DFT results

crystal, theory, remark, "bond strength (BDE, 0 K) [eV]"
the gas-phase dissociation TiF2(NMe2)2 → TiF(NMe2)2 + F, B2GP-PLYP-D3(BJ)//ωB97X-D3(BJ), not checked against measurements, 6.22
unimolecular decomposition of AsOF₂(g) to AsF₂(g) and O(g), CCSD(T)//ωB97X-D3(BJ), not checked against measurements, 3.40